First-principles data

compound & symmetry & system & functional & remark & result \\
\hline
P42/mnm MgTa2O6(100) on P42/mnm SnO2(100) & - & - & r²SCAN+rVV10 with HSE06 band edges & - & valence band discontinuity ΔE$_{v}$ (positive if higher in the film) 0.0347 eV; conduction band discontinuity ΔE$_{c}$ (positive if higher in the film) 1.63 eV \\
Pnma BaBr$_{2}$(001) grown on I-42d CuGaS$_{2}$(101) & - & - & r²SCAN+rVV10 with HSE06 band edges & - & valence band discontinuity ΔE$_{v}$ (positive if higher in the film) -1.60 eV; conduction band discontinuity ΔE$_{c}$ (positive if higher in the film) 1.41 eV \\
film of P6$_{3}$/mcm Zr$_{5}$Si$_{3}$(10-10) on Fm-3m ThP(100) & - & - & r²SCAN+rVV10 & - & interfacial work of separation 2.63 J m⁻²; shortest interfacial contact distance 2.63 Å; work function of the film minus that of the substrate 0.657 eV \\
Fm-3m TiN(100) on Cmc21 BaZnF4(110), fit 2 & - & - & r²SCAN+rVV10 & this method failed a lab check: work of separation & interfacial work of separation 0.893 J m⁻² \\
Pm-3m SrZrO$_{3}$(100) grown on R-3m NiCl$_{2}$(0001) & - & - & r²SCAN+rVV10 with HSE06 band edges & - & valence band discontinuity ΔE$_{v}$ (positive if higher in the film) 2.02 eV; conduction band discontinuity ΔE$_{c}$ (positive if higher in the film) 2.64 eV \\
film of P6$_{3}$/mmc MoS$_{2}$(0001) on Cmc2$_{1}$ Al$_{4}$CO$_{4}$(010) & - & - & r²SCAN+rVV10 & - & interfacial work of separation 0.244 J m⁻²; shortest interfacial contact distance 2.97 Å; potential step due to the interface dipole 0.194 eV \\
film of P6$_{3}$/mmc Tm(10-10) on Pm-3m ScF$_{3}$(100) & - & - & r²SCAN+rVV10 & this method failed a lab check: work of separation & interfacial work of separation 1.27 J m⁻² \\
Fm-3m RbF(100) grown on Cmc2$_{1}$ Bi$_{2}$GeO$_{5}$(110), lattice match 2 & - & - & r²SCAN+rVV10 with HSE06 band edges & - & valence band discontinuity ΔE$_{v}$ (positive if higher in the film) -1.78 eV; conduction band discontinuity ΔE$_{c}$ (positive if higher in the film) 2.43 eV \\
P63/mmc Zr(0001) on F-43m AlSb(111)B, fit 2 & - & - & r²SCAN+rVV10 & - & shortest interfacial contact distance 2.84 Å; potential step due to the interface dipole -0.873 eV \\
MgAl2S4 on HfNBr & - & - & HSE06 with r²SCAN's spin-orbit shift & - & calculated E$_{g}$(bottom layer) 2.97 eV; calculated E$_{g}$(top layer) 3.02 eV \\
film of Fm-3m TiN(100) on F-43m LiZnP(110) & - & - & r²SCAN+rVV10 & - & shortest interfacial contact distance 2.10 Å; potential step due to the interface dipole -0.572 eV \\
film of P2$_{1}$/m MoTe$_{2}$(001) on R-3m BaGeF$_{6}$(11-20) & - & - & r²SCAN+rVV10 & this method failed a lab check: work of separation & interfacial work of separation 0.218 J m⁻² \\
C2/c CaAl4O7(110) on C2/c CaGa4O7(110), fit 2 & - & - & r²SCAN+rVV10 with HSE06 band edges & - & valence band discontinuity ΔE$_{v}$ (positive if higher in the film) -0.0290 eV; conduction band discontinuity ΔE$_{c}$ (positive if higher in the film) 1.37 eV \\
film of Fm-3m TiN(100) on Pm-3m ScAl$_{3}$(100), lattice match 2 & - & - & r²SCAN+rVV10 & - & interfacial work of separation 1.52 J m⁻²; shortest interfacial contact distance 2.11 Å; work function of the film minus that of the substrate -0.916 eV \\
film of Fm-3m PbF$_{2}$(111) on R-3 MgPSe$_{3}$(0001) & - & - & r²SCAN+rVV10 & - & interfacial work of separation 0.252 J m⁻²; shortest interfacial contact distance 3.14 Å; potential step due to the interface dipole 0.0677 eV \\
Fm-3m SrF$_{2}$(111) grown on R-3m RbHoO$_{2}$(0001) & - & - & r²SCAN+rVV10 with HSE06 band edges & 4f levels left out & valence band discontinuity ΔE$_{v}$ (positive if higher in the film) -7.22 eV; conduction band discontinuity ΔE$_{c}$ (positive if higher in the film) -3.21 eV \\
film of Im-3m Mo(110) on Fm-3m NiSi$_{2}$(110) & - & - & r²SCAN+rVV10 & - & interfacial work of separation 4.37 J m⁻²; shortest interfacial contact distance 2.55 Å; work function of the film minus that of the substrate 0.0521 eV \\
Fm-3m Cu(100)/Pnma YAlO$_{3}$(001), lattice match 4 & - & - & r²SCAN+rVV10 with HSE06 band edges & this method failed a lab check: a barrier's change between two metals on one substrate & electron injection barrier 3.27 eV; hole injection barrier 4.08 eV \\
P4/nmm LaOF(101) grown on Fm-3m ThO$_{2}$(111) & - & - & r²SCAN+rVV10 with HSE06 band edges & - & valence band discontinuity ΔE$_{v}$ (positive if higher in the film) -0.131 eV; conduction band discontinuity ΔE$_{c}$ (positive if higher in the film) 0.232 eV \\
zirconium phosphide (Zr$_{3}$P) & I-4 & (101) slab & r2SCAN & - & surface formation energy 1.8 J m⁻² \\
film of Fm-3m Rh$_{2}$P(110) on P6$_{3}$mc AlN(11-20) & - & - & r²SCAN+rVV10 & this method failed a lab check: work of separation & interfacial work of separation 2.00 J m⁻² \\
bismuth indium hafnium oxide (BiInHf$_{2}$O$_{8}$) & P2 & - & PBEsol & - & net magnetic moment μ 0.0 μB/atom \\
Fm-3m Al(100)/F-43m BeTe(100), lattice match 2 & - & - & r²SCAN+rVV10 with HSE06 band edges & this method failed a lab check: a barrier's change between two metals on one substrate & electron injection barrier 1.59 eV; hole injection barrier 0.789 eV \\
Fm-3m Pt(100) on Cmcm Pd3S(111), fit 4 & - & - & r²SCAN+rVV10 & - & interfacial work of separation 3.45 J m⁻²; shortest interfacial contact distance 2.63 Å; work function of the film minus that of the substrate 1.11 eV \\